Calculations on Ir substituting for Pd in CsPdF6 in R-3m (1 in 8) with MACE-MPA-0 (machine-learned potential) yield a substitutional energy of -3.11 eV.

With MACE-MPA-0 (machine-learned potential), we obtain for Ti2GeO6 in C2/c an E_form of -2.71 eV/atom.

Calculations on Ga4BP5 in I-4m2 with r2SCAN0 yield a computed largest energy gap near the Fermi level of 2.133 eV and a computed occupied-unoccupied gap of 2.133 eV.

Calculations on a Ti(Hf) center in a sheet of HfS2 (hafnium disulfide) (11.1% Ti doping) with hybrid DFT (HSE06) yield a height difference Δz between the highest and lowest atoms of 2.890 Å, an average nearest-neighbor distance at the 6-coordinate dopant site of 2.450 Å and an areal strain based on area per atom of -1.331 %.